With r2SCAN meta-GGA, we obtain for the (010) facet of Cu1 Rb3 S4 Ti1 (C2221, no. 20) (remark: perhaps lowered by a distortion) a γ_surf of 0.2 J m-2.

Calculations on Rh1 Si1 Zr1 (P-62m, no. 189) (spin-orbit: if heavy) with r2SCAN with the coupling to phonons yield a Sommerfeld coefficient γ (r2SCAN, SOC-corrected where applicable) of 8.43 mJ/(mol K²).